bare (110)-oriented molybdenum surface, surface Mo atom (bonded to 10 Mo, and to C of the adsorbate; level with the adsorbate-free surface's top heavy atom; one of 2 alike) beside intact adsorbed aniline, surface coverage 0.89 nm⁻² / PBEsol ΔSCF on r2SCAN+rVV10 geometries (remark: its lab check passed, but had no case like this) / Mo 3d5/2 BE (vs. E$_F$, one-point calibration to experiment): 227.69 eV / Mo 3d5/2 relative binding energy (substrate line set to zero): -0.21 eV